We ran DFT (LDA) on HgSnSeTe (Amm2) (remark: doubtful: it includes the strain energy of another functional's geometry) and found that its heat of formation is -0.12 eV/atom.
When Al₃Zn₄Rh₄Ir₄Ge (P4̄2m, #111) is calculated with DFT-PBEsol, the heat of formation is -0.63 eV/atom.